Calculated properties

GGA-PBE run on L12 TaAl3, Cu-on-Al substitution, 1/24 substitution finished: substitution energy = -0.4 eV
HSE06@PBE run on N2 Si1 Zn1 (R3m, #160) finished: computed smallest direct gap = 2.053 eV
GGA-PBE run on Ga1 N3 Sc1 Y1 (P3m1, #156), C-on-N substitution (next to 3 Ga and 3 Sc), 1/12 substitution finished: largest spin moment on one atom = 0.250 μB
LDA run on BP, (110) film, about 11 Å thick, with Sb for the outermost P finished: work function = 4.3 eV